First-principles data

* wurtzite AlN (P6₃mc, #186), Tc dopant on an Al site, charge +2, spin 1, about C3v symmetry, nucleus: Tc with 4 N at 1.89 to 1.94 Å, part of the defect and with the most spin: PBEsol on HSE06 geometries (remark: not checked against measurements) eQV_zz/h for the technetium-99 nucleus -1.32 MHz